Calculated properties

[the study of adsorption in BEEF-vdW (on RPBE's structures)] BiPtTe (P213), (100) surface: spread of the adsorption energy of C over BEEF-vdW's ensemble = 0.21 eV, spread of the adsorption energy of CH3 over BEEF-vdW's ensemble = 0.16 eV, spread of the adsorption energy of C less that of CH3 over BEEF-vdW's ensemble = 0.23 eV
[the study of adsorption in BEEF-vdW (on RPBE's structures)] Rh₂BiTe₃ (#4), (001)-oriented surface: spread of the adsorption energy of C over BEEF-vdW's ensemble = 0.21 eV, spread of the adsorption energy of CH3 over BEEF-vdW's ensemble = 0.18 eV, spread of the adsorption energy of C less that of CH3 over BEEF-vdW's ensemble = 0.26 eV
[the study of adsorption in BEEF-vdW (on RPBE's structures)] Mo₂TiB₂ (#127), (201)-oriented surface, slab: large: spread of the adsorption energy of C over BEEF-vdW's ensemble = 0.23 eV, spread of the adsorption energy of O over BEEF-vdW's ensemble = 0.21 eV, spread of the adsorption energy of C less that of O over BEEF-vdW's ensemble = 0.40 eV